According to rev-vdW-DF2, the band of the bend of OH bonded to Si (mixed with the motion of the slab's own bonds; Si-O stretch of OH bonded to Si; the 3rd highest in wavenumber of 4 such; one mode per cell) at the reacting site before the step O-H* + SiMe2(NMe2)2 → O-SiMe(NMe2)2* + CH4 on amorphous SiO2 surface carrying 4.1 × 10¹⁴ OH/cm² (1.5 nm² cell) (remark: such values missed their lab check in r2SCAN+rVV10; one small patch, and a learned potential made the glass; less sure, as it couples to atoms that were held) has a harmonic vibrational wavenumber ν̃ of 851 cm⁻¹.
At the HSE06 on r2SCAN geometries level, an O atom (neighbours Zn at 1.94 Å (which has 4 O), In at 2.05 Å (5 O), Zn at 2.16 Å (4 O), In at 2.23 Å (6 O); 2.89 Å from the defect) at an O vacancy holding one H (charge +1; as H on metal; the missing O was bonded to 1 In and 3 Zn; nearest metals Zn at 1.9 Å, Zn at 2.0 Å, Zn at 2.2 Å, In at 2.4 Å and Zn at 3.0 Å) in amorphous indium zinc oxide with an atomic In:Zn ratio of 1:1 (remark: such values missed their lab check; a learned potential made the glass) shows a ¹⁷O C_Q of -3.90 MHz and an asymmetry parameter of the nuclear quadrupole interaction of 0.79.
According to r2SCAN on r2SCAN+rVV10 geometries, a surface W atom (bonded to H and 10 W, and to S of the adsorbate; 0.1 Å above the adsorbate-free surface's top heavy atom) beside reacted HexSH (split into C6H13S (on W) and H (on W)) on clean W(110) (coverage 0.88 per nm²) (remark: other products may be lower) has a ground-state partial charge on W from Bader analysis of 0.31 e and a net Bader charge of the core-ionized tungsten atom, core-hole charge included of -0.26 e.
At the r2SCAN+rVV10 level, a surface Hf atom (bonded to 7 O; 1.5 Å below the adsorbate-free surface's top heavy atom) beside intact adsorbed SF6 on hydroxylated m-HfO2(-111) with terminal and bridging OH coverages of 2.3 and 2.3 nm⁻² (coverage 0.76 per nm²) shows a minimum Hf–O bond length of 2.10 Å and a longest Hf–O bond length of 2.29 Å.
According to r2SCAN+rVV10, N2H4 adsorbed on the hydroxylated α-Al2O3 (0001) surface (15.3 bridging OH nm⁻²) (coverage 0.73 per nm², intact) has a shortest donor-H-to-acceptor distance in N-H···O hydrogen bonds from the adsorbate of 1.91 Å, a largest change in N-H bond length on adsorption of 0.010 Å and a largest change in nitrogen-nitrogen bond length on adsorption of -0.001 Å.
According to HSE06-D3(BJ)//r2SCAN+rVV10, the reaction O-H* + butanal → O-(butanal·H)* on amorphous MoO3 with an OH density of 4.1 nm⁻², as a model of native Mo oxide (1.46 nm² cell) (remark: not checked against measurements; one patch of a glass that a learned potential made) has a reaction energy before product desorption, relative to the separated reactants, with the surface annealed of -1.18 eV.
At the HSE level, V_O + 2 F near the a-SiO2/a-InGaZnO4 interface (1.2 Å into the amorphous InGaZnO4 from interface 2) (remark: one site in one model; not checked against measurements) shows a BE (positive if bound) vs. 2 separate interstitial F 5.1 Å into a-InGaZnO4, EF set at the a-InGaZnO4 CBM of 2.26 eV.
At the HSE06 on r2SCAN geometries level, nickel replacing silicon at the Shockley partial of 30° character in cubic silicon (Fd-3m) (Burgers vector 1/6⟨112⟩, line along ⟨110⟩, glide plane (111), core structure: glide set, with its core atoms paired along the line, one defect per 15.4 Å of line) (remark: not checked against measurements) shows a (-1/-2) transition level above the bulk valence band maximum for the defect in bulk material of 1.09 eV.
According to r²SCAN, the vacancy-F pair (V_O–F_O) in bixbyite indium oxide (charge +1, atom: F with 4 In at 2.21 to 2.52 Å and 5 O at 2.72 to 2.84 Å, part of the defect) has a ground-state q_Bader(F) of -0.81 e.
At the ωB97X-D3(BJ) level, the reactant-complex minimum on the gas-phase potential energy surface for Si(OCH3)3(CH2CH2CH3) + B(OH)(OSiH3)2 → Si(OCH3)2(CH2CH2CH3)(OB(OSiH3)2) + CH3OH (singlet; second reactant: a molecular model of boron's hydroxyl; surface modeled: silica) shows a scissile Si–O bond distance of 1.65 Å, a Mayer bond order of the reaction's scissile Si–O bond of 1.07, a scissile H–O bond distance of 0.98 Å, a Mayer bond order of the reaction's scissile H–O bond of 0.89, a silicon–oxygen distance for the bond that the reaction forms of 3.59 Å and a Mayer bond order of the Si–O bond formed in the reaction of 0.00.
At the GGA-PBEsol level, the Si adatom on Si-terminated W5Si3-type W5Si3(110) (top atoms shifted to the lowest form found in the cut's own cell) (remark: not checked against measurements) shows an E_f^eff at 300 °C (relative to stoichiometric bulk) of 0.92 eV.
At the r2SCAN+rVV10 level, a free-standing (111) film of 4 cation layers cut from monoclinic (P21/c) Hf0.5Zr0.5O2 (Hf and Zr in alternate planes, bare) (remark: not checked against measurements) shows a mean nearest-neighbor cation–anion distance in cation layer 1 from the surface (two-face average) of 2.108 Å and a mean nearest-neighbor cation–anion distance in cation layer 2 from the surface (two-face average) of 2.130 Å.
At the harmonic transition-state theory on RPBE//rev-vdW-DF2 level, the reaction CHC* + O* → C2* + OH* on Ru(10-15) (remark: a lower path, on which other bonds change too, may exist) shows a log10(kf/s⁻¹) at 200 °C, per site at unit coverages of -10.6, a log10(kf/s⁻¹) at 300 °C, per site at unit coverages of -6.5, a log10(kf/s⁻¹) at 400 °C, per site at unit coverages of -3.6 and a log10 of the reverse rate constant in s⁻¹ at 300 °C, per site at unit coverages of -3.5.
At the r2SCAN-D4//ωB97X-D3(BJ) level, the gas-phase dissociative electron attachment e⁻ + MeOCH2CH2OMe → CH3OCH2CH2O⁻ + CH3 (parent molecule: 1,2-dimethoxyethane) (remark: not checked against measurements) shows a minimum energy thermochemically required for the reaction at 0 K of 1.34 eV.
According to HSE06 ΔSCF on r2SCAN+rVV10 geometries, a surface Si atom (bonded to 3 N, and to C of the adsorbate; 1.8 Å below the adsorbate-free surface's top heavy atom) beside reacted 3-hexyne (inserted into a surface Si-N bond) on amorphous Si3N4 with 4.3 NH2 and 4.3 NH per nm² (coverage 0.86 per nm²) (remark: its lab check passed, but had no case like this; one small patch, and a learned potential made the glass; the surface is metastable, as it has a lower form; other products may be lower) has a Si 2p3/2 core-electron binding energy (CEBE) from the adsorbate-free substrate's vacuum level on a scale anchored to one measured line of 104.89 eV and a XPS chemical shift of Si 2p3/2 from the substrate component of -0.38 eV.
At the r2SCAN+rVV10 level, Mo(CO)6 adsorbed on Mo(110) + (2×1)-O(3-fold hollow) at θ = 1/2 (1.12 nm² cell) shows a supercell dipole moment change due to adsorption, positive when the positive end points to the vacuum of -0.10 e Å, an adsorption-induced change in work function, ΔW of 0.16 eV, a ΔZPE for adsorption of -0.01 eV and an adsorption entropy from harmonic vibrational frequencies at 250 °C and 1 bar of -205 J/(mol K).